formula & space group & case & theory & remark & result & experimental value \\
\hline
cubic niobium nitride & Pm-3m, cubic & - & SevenNet-0 (machine-learned potential) & - & lowest zone-center optical phonon frequency (negative if imaginary) -45.65 cm^-1 & - \\
CdInAsS & R3m & - & vdW-DF2 & - & lowest zone-center optical phonon frequency (negative if imaginary) 37.10 cm^-1 & - \\
Co3PdMn4 & Im-3m & on the lattice of Co3NiMn4 & PBEsol & - & lowest zone-center optical phonon frequency (negative if imaginary) 146.7 cm^-1 & - \\
tetragonal TlLi2I3 & P-4m2, tetragonal & at 4 GPa & r2SCAN & - & lowest zone-center optical phonon frequency (negative if imaginary) 24.31 cm^-1; mean clamped-ion dielectric constant 4.442; directionally averaged long-wavelength refractive index 2.108; n_e − n_o -0.083 & - \\
AlSc4InN6 & P3m1 & - & PET-OMAD-S (machine-learned potential) & - & lowest zone-center optical phonon frequency (negative if imaginary) 89.82 cm^-1; mean phonon thermal conductivity κ_ph at a temperature of 300 K 10.15 W m-1 K-1; lattice thermal conductivity perpendicular to the c axis at 300 K 11.29 W m-1 K-1; κ_ph ∥ c at 300 K 7.877 W m-1 K-1; average lattice thermal conductivity of the isotopically pure crystal at 300 K 10.16 W m-1 K-1 & - \\
monoclinic PbSrBa2Se4 & P2/m, monoclinic & - & PBEsol & - & lowest zone-center optical phonon frequency (negative if imaginary) 41.83 cm^-1; mean clamped-ion dielectric constant 6.903; directionally averaged long-wavelength refractive index 2.627 & - \\
orthorhombic Sn2Ge4SiC & Fmm2, orthorhombic & +0.8% uniaxial strain along [001] & PBEsol & - & lowest zone-center optical phonon frequency (negative if imaginary) 69.73 cm^-1 & - \\
Pb3PO4F3 & P1 & - & PBEsol & - & lowest zone-center optical phonon frequency (negative if imaginary) 41.96 cm^-1; mean clamped-ion dielectric constant 3.294; directionally averaged long-wavelength refractive index 1.815 & - \\
tetragonal Y2La3Mg & P4/mmm, tetragonal & - & SevenNet-l3i5 (machine-learned potential) & - & lowest zone-center optical phonon frequency (negative if imaginary) 33.40 cm^-1 & - \\
orthorhombic Cd4SSe2Te & Pmm2, orthorhombic & - & PBEsol & - & lowest zone-center optical phonon frequency (negative if imaginary) 31.51 cm^-1 & - \\
trigonal CV2 & P-3m1, trigonal & +5.4% shear strain between [0001] and [1-100] & r2SCAN & - & lowest zone-center optical phonon frequency (negative if imaginary) 202.4 cm^-1 & - \\
rhombohedral Al2SrP2 & R-3m, rhombohedral & - & PBEsol+D3(BJ) & - & lowest zone-center optical phonon frequency (negative if imaginary) 116.9 cm^-1 & - \\
Mg2Si2P3As & C2 & - & PET-OMat-S (machine-learned potential) & - & lowest zone-center optical phonon frequency (negative if imaginary) 102.5 cm^-1 & - \\
tetragonal NbTlNa2O4 & I-42m, tetragonal & -3% biaxial strain in the (001) plane & AM05 & - & lowest zone-center optical phonon frequency (negative if imaginary) 52.79 cm^-1; mean clamped-ion dielectric constant 3.711; directionally averaged long-wavelength refractive index 1.927; n_e − n_o -0.145 & - \\
monoclinic RbCsHOI & Cm, monoclinic & - & SevenNet-l3i5 (machine-learned potential) & - & lowest zone-center optical phonon frequency (negative if imaginary) 26.00 cm^-1 & - \\
NbNiSn & F-43m & - & PBEsol & - & lowest zone-center optical phonon frequency (negative if imaginary) 194.1 cm^-1; total EPC strength λ 0.692; electron mean free path (EMFP) at 300 K 1.717 nm & - \\
tetragonal Rh2NbTi5 & P-4m2, tetragonal & - & PBEsol & - & lowest zone-center optical phonon frequency (negative if imaginary) 134.9 cm^-1 & - \\
Zn2TiSnO6 & R3 & on the lattice of Zn2HfSnO6 & r2SCAN & - & lowest zone-center optical phonon frequency (negative if imaginary) 79.55 cm^-1 & - \\
trigonal Sn2GeSi & P3m1, trigonal & - & PET-OMAD-S (machine-learned potential) & - & lowest zone-center optical phonon frequency (negative if imaginary) 32.93 cm^-1 & - \\
trigonal Ru2SrO6 & P-31m, trigonal & +1.6% biaxial strain in the (10-10) plane, other dimensions held & r2SCAN & - & lowest zone-center optical phonon frequency (negative if imaginary) 105.3 cm^-1 & - \\
cubic AlNi2Si & Fm-3m, cubic & on the lattice of Ru2AlSi & SevenNet-l3i5 (machine-learned potential) & - & lowest zone-center optical phonon frequency (negative if imaginary) -45.13 cm^-1 & - \\
cubic BiMgIn & F-43m, cubic & at 3 GPa & HSE03 & - & lowest zone-center optical phonon frequency (negative if imaginary) 104.2 cm^-1 & - \\
orthorhombic CrWB2 & Amm2, orthorhombic & - & r2SCAN & - & lowest zone-center optical phonon frequency (negative if imaginary) 222.9 cm^-1 & - \\
tetragonal IrV & - & -0.5% biaxial strain in the (100) plane & r2SCAN & - & lowest zone-center optical phonon frequency (negative if imaginary) 177.2 cm^-1 & - \\
tetragonal AuSr2LiO4 & P4/mmm, tetragonal & - & SevenNet-0 (machine-learned potential) & - & lowest zone-center optical phonon frequency (negative if imaginary) 89.86 cm^-1 & - \\
cubic In3MgO & Pm-3m, cubic & - & N12 & - & lowest zone-center optical phonon frequency (negative if imaginary) -57.23 cm^-1 & - \\
monoclinic ZnCuNi2 & C2/m, monoclinic & on the lattice of Ir2CuZn & HSE06 & doubtful & lowest zone-center optical phonon frequency (negative if imaginary) -153.6 cm^-1 & - \\
B2PAs & P-4m2 & - & PBEsol & - & lowest zone-center optical phonon frequency (negative if imaginary) 245.7 cm^-1 & - \\
hexagonal tungsten disilicide & - & - & optB88-vdW & - & lowest zone-center optical phonon frequency (negative if imaginary) 137.7 cm^-1 & - \\
RbLiZnO2 & I-4m2 & - & PBEsol & - & lowest zone-center optical phonon frequency (negative if imaginary) 49.44 cm^-1 & - \\
alpha-vanadium(V) oxide & Pmmn, orthorhombic & +1% biaxial strain in the (001) plane, other dimensions held & PBEsol & - & lowest zone-center optical phonon frequency (negative if imaginary) 64.30 cm^-1; mean clamped-ion dielectric constant 5.452; directionally averaged long-wavelength refractive index 2.335 & unstrained V2O5 (Pmmn): electronic permittivity = 4, refractive index = 2.42 \\
HfZrPt2Ga4 & Amm2 & at 16 GPa & PBEsol & - & lowest zone-center optical phonon frequency (negative if imaginary) 88.52 cm^-1 & - \\